Calculated properties

* Ba$_{2}$AuO$_{3}$ (#63): DFT-r2SCAN NN Au–O separation 2.00 Å, NN Ba–O separation 2.60 Å
* TlCrPa$_{2}$O$_{8}$ (#65): DFT-r2SCAN NN Cr–O separation 2.02 Å, NN Pa–O separation 2.11 Å, NN Tl–O separation 2.12 Å